Computed values

crystal, system, method, remark, intrinsic coercive field from the path's steepest slope (forward) [MV/cm], intrinsic coercive field from the path's steepest slope (backward) [MV/cm]
"La,Y-codoped polar orthorhombic (Pca2_1) ZrO2 with La on 3.12% and Y on 3.12% of the cation sites and compensating vacancies on 1.56% of the O sites", "stress-free, one quasi-random Zr30LaYO63 cell, uniform polarization reversal with the polar and spacer layers swapping roles", PBEsol, the same calculation in r2SCAN+rVV10 missed its lab check; real films switch at far lower fields, 7.7, 6.5
"vacancy-compensated La-doped Pca2₁ Hf0.5Zr0.5O2, La on 6.25% of cation sites and vacancies on 1.56% of O sites", "(001) film at +1% biaxial strain, one quasi-random Hf15Zr15La2O63 cell, uniform polarization reversal with oxygen crossing the cation planes, through Pbcm", LDA, the same calculation in r2SCAN+rVV10 missed its lab check; real films switch at far lower fields, 16.5, 16.2
"vacancy-compensated Sb-doped Pca2₁ HfO2, Sb on 18.8% of cation sites and vacancies on 4.69% of O sites", "stress-free, one quasi-random Hf26Sb6O61 cell, uniform polarization reversal with oxygen crossing the cation planes, through Pbcm", LDA, the same calculation in r2SCAN+rVV10 missed its lab check; real films switch at far lower fields, 18.2, 13.5
"vacancy-compensated Ba-doped Pca2₁ HfO2, Ba on 3.12% of cation sites and vacancies on 1.56% of O sites", "(001) film at 0% biaxial strain, one quasi-random Hf31BaO63 cell, uniform polarization reversal with the polar and spacer layers swapping roles", r2SCAN+rVV10, this method missed its lab check; real films switch at far lower fields, 19.0, 13.4